Calculated properties

Within r2SCAN with HSE06 band edges, the Ni(Si) defect in Si (in the growth regime where the defect forms most readily) (remark: further charges may be stable) is found to have a defect formation energy with EF halfway between the VBM and CBM of 2.65 eV.